Calculated properties

Crystal & Space group & System & Method & Remark & Result \\
\hline
Cu5 Ge1 & R32 & -0.75% axial strain in the [11-20] direction & DFT (r2SCAN) & - & atomic volume 12.0 Å3/atom \\
Ti2Co2Al & Immm & - & DFT (PBEsol) & - & electronic density of states near the Fermi level (within about 0.2 eV) 0.688 states/eV per atom; Hill-averaged shear modulus G$_H$ 60.12 GPa; Hill-averaged Young's modulus 161.3 GPa; Poisson's ratio (Voigt–Reuss–Hill average) 0.342; longitudinal wave velocity of the polycrystalline aggregate 6.474 km s⁻¹; transverse wave speed c$_T$ in a polycrystalline solid 3.175 km s⁻¹ \\
B1 Mg2 Pt4 & Cmmm & -2% biaxial strain parallel to (001) & hybrid DFT (HSE06) & doubtful: differences from other cells or methods may come from unequal k-meshes, smearings or other settings & electronic density of states near the Fermi level (within about 0.2 eV) 0.219 states/eV per atom \\
ordered Sr$_2$Zn$_{0.5}$Cd$_{0.5}$Sn$_2$OS$_6$ & P-4 & - & DFT (PBEsol) & - & single-crystal elastic constant C33 77.79 GPa; single-crystal elastic constant C44 16.78 GPa; Poisson's ratio (Voigt–Reuss–Hill average) 0.305; longitudinal wave velocity of the polycrystalline aggregate 4.156 km s⁻¹; transverse wave speed c$_T$ in a polycrystalline solid 2.202 km s⁻¹; θ$_D$^el 251.4 K \\
Mn1 Se4 Si1 & C2/m & +0.5% biaxial strain parallel to (100) & r²SCAN+rVV10 & - & electronic density of states near the Fermi level (within about 0.2 eV) 0.129 states/eV per atom; degree of spin polarisation around E$_F$ 23.78 %; largest atomic spin magnetic moment 3.270 μ_B; strain energy 0.431 meV atom⁻¹; average of the two in-plane principal stresses (tension taken as positive) 0.616 GPa \\
Ag1 Ba1 In6 & P4/mmm & - & WC & - & calculated bandgap 0.00 eV \\
ordered Cs$_{0.5}$Rb$_{0.5}$MgSb$_{0.75}$As$_{0.25}$ & I4mm & keeping the Cs$_2$K$_2$Mg$_4$Sb$_3$As lattice & DFT (PBEsol) & - & incompressibility 23 GPa \\
Cu2 Lu2 S5 & P4$_2$/m & - & DFT-LDA & doubtful: it includes the strain energy of another functional's geometry & ΔH$_f$ -1.15 eV per atom \\
Co4 Mn1 Pb2 Ti1 & P4/nmm & keeping the TiMnCo$_4$Sn$_2$ lattice & DFT (PBEsol) & - & average nearest-neighbour interatomic distance 2.571 Å; mean first-shell distance ⟨R⟩ for the Pb site 2.687 Å \\
Au1 Cu1 Sb2 Sr4 & P4/mmm & - & DFT (r2SCAN) & - & atomic volume 30.5 Å3/atom \\
ordered Ga$_{0.25}$Al$_{0.75}$As$_{0.5}$P$_{0.5}$ & Pm & - & HSE06@PBE & - & calculated bandgap 2.11 eV \\
ordered Ba$_{0.75}$Sr$_{0.25}$CuO$_2$ & Cm & +1% biaxial strain parallel to (010) & optPBE-vdW & - & atomic volume 16.7 Å3/atom \\